Calculated properties

Formula, Case, Theory, Remark, Result
macedonite (PbTiO₃), substitutional gallium on the lead site (Ga_Pb), DD-RSH-CAM, this method missed its lab check, charge-state transition level (+1/−1) referenced to the VBM 2.61 eV; charge-state transition level (+1/−1) under the CBM 1.27 eV
pair of neutral Co and Nb atoms in vacuum, "lowest electronic state found, positive if the Nb end is positive", scalar-relativistic r2SCAN, -, permanent dipole moment (PDM) at R = 0.25 Å -1.04 D; permanent dipole moment (PDM) at R = 0.3 Å 5.20 D; permanent dipole moment (PDM) at R = 0.35 Å 3.81 D; permanent dipole moment (PDM) at R = 0.4 Å 2.29 D; permanent dipole moment (PDM) at R = 0.45 Å 1.28 D; permanent dipole moment (PDM) at R = 0.5 Å 0.61 D
reactant complex of the gas-phase reaction CoCp(CO) + cyclo[NHSiH2NHSiH2] → CoH(cyclo[NSiH2NHSiH2])Cp(CO), triplet; second reactant: a molecular model of a silazane ring of two Si; surface modeled: silicon nitride, ωB97X-D3(BJ), -, net charge of the first reactant fragment from Hirshfeld population analysis -0.15 e; summed atomic spin populations Σρ_spin of the reactant 1 fragment 1.94
"Si(100)-(2×1):H, one H per surface dimer atom", "reaction Si-H* + Si(OEt)4 → Si-Si(OEt)3* + EtOH (ligand exchange on a hydrogen-ended surface), 1.18 nm² cell", HSE06-D3(BJ)//r2SCAN+rVV10, not checked against measurements; crowded by its periodic images; the saddle covers only part of the step, "activation energy from the adsorbed state 1.91 eV; ΔE‡ measured from the infinitely separated reactants 1.20 eV; reverse reaction barrier relative to the adsorbed product state 1.15 eV; energetic span of the reaction path, desorption included (largest rise from any state to a later one) 1.91 eV"